[r2SCAN+rVV10] XeF2 in I4/mmm: density = 4.64 g cm⁻³, energy relative to the most stable decomposition products = -24 meV/atom, cohesive energy Ec = 1.26 eV/atom [expt.: density = 4.32 g/cm³ (tetragonal, single crystal, from unit cell, X-ray and neutron diffraction)]
[r2SCAN+U] ScMoO2 in C2/c: density = 5.14 g cm⁻³, energy relative to the most stable decomposition products = 277 meV/atom
[r²SCAN] Ta3Be2GaC in P3m1: density = 11.12 g cm⁻³, energy relative to the most stable decomposition products = 311 meV/atom, cohesive energy Ec = 6.15 eV/atom, DOS(EF) = 0.31 per eV per atom
[r²SCAN] T′-La2PdO4 in I4/mmm: density = 7.16 g cm⁻³, energy relative to the most stable decomposition products = 41 meV/atom, cohesive energy Ec = 6.14 eV/atom, DOS(EF) = 0.39 per eV per atom [expt.: density = 7.177 g/cm³ (powder, X-ray)]
[r2SCAN+U] Gd3Ti4SbO14 in P21: density = 6.27 g cm⁻³, energy relative to the most stable decomposition products = 26 meV/atom
[r²SCAN] V6ReFe3 in R-3m: density = 8.56 g cm⁻³, energy relative to the most stable decomposition products = 47 meV/atom, cohesive energy Ec = 5.10 eV/atom, DOS(EF) = 0.67 per eV per atom
[r2SCAN+rVV10] Sr3BiN in P6_3/mmc: density = 5.55 g cm⁻³, cohesive energy Ec = 3.73 eV/atom
[r2SCAN+U] TaVO4 in P4_2: density = 7.37 g cm⁻³, energy relative to the most stable decomposition products = -42 meV/atom
[r²SCAN] HfCuSi in I4/mmm: density = 9.89 g cm⁻³, energy relative to the most stable decomposition products = -38 meV/atom, cohesive energy Ec = 5.62 eV/atom, DOS(EF) = 0.28 per eV per atom
[r²SCAN] LiCaTa2O4F in P-6c2: density = 7.68 g cm⁻³, energy relative to the most stable decomposition products = 110 meV/atom, cohesive energy Ec = 6.43 eV/atom
[r²SCAN] Li3MgSi4 in C2: density = 2.04 g cm⁻³, energy relative to the most stable decomposition products = 88 meV/atom, cohesive energy Ec = 3.25 eV/atom, DOS(EF) = 0.23 per eV per atom
[r2SCAN+rVV10] Rb2PdP2 in Cmcm: density = 4.01 g cm⁻³, energy relative to the most stable decomposition products = -91 meV/atom, cohesive energy Ec = 3.26 eV/atom
[GGA-PBEsol] Lu3Sc2Ge3 in P6_3/mcm: density = 8.25 g cm⁻³, energy relative to the most stable decomposition products = -7 meV/atom, DOS(EF) = 0.56 per eV per atom
[r²SCAN] CaHfO3 in R-3: density = 6.56 g cm⁻³, energy relative to the most stable decomposition products = 31 meV/atom, cohesive energy Ec = 7.02 eV/atom
[GGA-PBEsol] Ta3Ru2 in P4/m: density = 15.63 g cm⁻³, energy relative to the most stable decomposition products = 29 meV/atom, DOS(EF) = 0.79 per eV per atom
[r2SCAN+rVV10] RbPrSiSe4 in P2_1: density = 4.57 g cm⁻³, energy relative to the most stable decomposition products = -44 meV/atom
[r²SCAN] TiN (titanium(III) nitride) in P6_3/mmc: density = 5.38 g cm⁻³, cohesive energy Ec = 6.64 eV/atom, DOS(EF) = 0.322 per eV per atom [expt.: TiN (Fm-3m): density = 5.3 g/cm³; TiN (cubic, Fm-3m): cohesive energy = 6.63 eV per atom (atomization energy from thermochemical data at 298 K)]
[r²SCAN] ScVIr2Sb2 in I-42d: density = 10.26 g cm⁻³, energy relative to the most stable decomposition products = -66 meV/atom, cohesive energy Ec = 5.48 eV/atom
[r2SCAN+rVV10] Mg3GeSb4(BF4)4F18 in R3: density = 3.71 g cm⁻³, energy relative to the most stable decomposition products = 30 meV/atom, cohesive energy Ec = 4.64 eV/atom
[r²SCAN] HgSiN2 in I-42d: density = 8.77 g cm⁻³, energy relative to the most stable decomposition products = 410 meV/atom, cohesive energy Ec = 4.01 eV/atom
[r²SCAN] Mg4Ti2O3N3 in P-3m1: density = 4.14 g cm⁻³, energy relative to the most stable decomposition products = 4 meV/atom, cohesive energy Ec = 5.60 eV/atom, DOS(EF) = 0.12 per eV per atom
[r²SCAN] NaSrCa2Nb4O12 in Pmmn: density = 5.07 g cm⁻³, energy relative to the most stable decomposition products = 22 meV/atom, cohesive energy Ec = 6.35 eV/atom, DOS(EF) = 0.24 per eV per atom
[r²SCAN] NaPbLaSn(P2S6)2 in P1: density = 3.56 g cm⁻³, energy relative to the most stable decomposition products = 4 meV/atom, cohesive energy Ec = 3.81 eV/atom
[r2SCAN+rVV10] Na2Pt in Pn-3m: density = 3.40 g cm⁻³, energy relative to the most stable decomposition products = 721 meV/atom, cohesive energy Ec = 2.26 eV/atom
[r2SCAN+U] GaVO4 (gallium orthovanadate) in Pmn2_1: density = 5.06 g cm⁻³
[r²SCAN] Ca2NiCuH6 in Fm-3m: density = 3.88 g cm⁻³, energy relative to the most stable decomposition products = 48 meV/atom, DOS(EF) = 0.13 per eV per atom
[r2SCAN+rVV10] chalcopyrite MgSnAs2 in I-42d: density = 4.44 g cm⁻³, energy relative to the most stable decomposition products = -24 meV/atom, cohesive energy Ec = 3.25 eV/atom
[r2SCAN+rVV10] ScBeSi in P6_3/mmc: density = 3.03 g cm⁻³, energy relative to the most stable decomposition products = -23 meV/atom, cohesive energy Ec = 4.95 eV/atom, DOS(EF) = 0.42 per eV per atom
[r²SCAN] ZnInVO4F2 in Pna2_1: density = 4.89 g cm⁻³, energy relative to the most stable decomposition products = 6 meV/atom, cohesive energy Ec = 4.79 eV/atom
[r²SCAN] Y3O4I in P4/mmm: density = 5.27 g cm⁻³, energy relative to the most stable decomposition products = 123 meV/atom, cohesive energy Ec = 6.55 eV/atom
[r²SCAN] ZnBe4O5 in P2_1: density = 3.93 g cm⁻³, energy relative to the most stable decomposition products = 36 meV/atom, cohesive energy Ec = 5.76 eV/atom
[r2SCAN+D4] hexagonal Sb2Te in P-3m1: density = 6.41 g cm⁻³, energy relative to the most stable decomposition products = 7 meV/atom, DOS(EF) = 0.05 per eV per atom